DFT results

cubic perovskite yttrium orthoaluminate by PBEsol -> ΔE$_f$ -3.3 eV per atom [experimental value: YAlO3 (perovskite, Pnma): formation enthalpy -1813.4 kJ/mol (298 K)]
Al$_2$Ga$_3$As$_2$Sb$_3$ (space group R3m) by r2SCAN -> ΔE$_f$ -0.3 eV per atom
SnPb$_2$Ba$_3$S$_6$ (space group C2) by MACE-MPA-0 (machine-learned potential) -> ΔE$_f$ -1.3 eV per atom
La2Pd2GeAs (space group P-6m2) by vdW-DF-cx (remark: doubtful: it includes the strain energy of another functional's geometry) -> ΔE$_f$ -1.1 eV per atom
AlGa$_3$As$_2$P$_2$ (space group Pmm2) by r2SCAN -> ΔE$_f$ -0.5 eV per atom
As2OS2 (space group Cmc21) by r2SCAN (remark: doubtful: it includes the strain energy of another functional's geometry) -> ΔE$_f$ -0.4 eV per atom
Zn4SSeTe2 (space group P3m1) by r2SCAN -> ΔE$_f$ -0.7 eV per atom
monoclinic CsTlIn₂I₄ (space group P2/m, #10) by SevenNet-l3i5 (machine-learned potential) -> ΔE$_f$ -0.9 eV per atom
B$_6$Si (space group R$\bar{3}$m) by vdW-DF-C09 -> ΔE$_f$ 0.1 eV per atom [experimental value: B6Si (phase not stated): formation enthalpy -117 kJ/mol]
MgHg$_3$SSe$_3$ (space group Pm) by SOGGA11 -> ΔE$_f$ -0.5 eV per atom
Ag$_2$PbSe$_2$ (space group P$\bar{3}$m1) by PET-MAD-S 1.6 (machine-learned potential) -> ΔE$_f$ -0.3 eV per atom
InB$_3$N$_3$As (space group P3m1) by WC (remark: doubtful: it includes the strain energy of another functional's geometry) -> ΔE$_f$ -0.1 eV per atom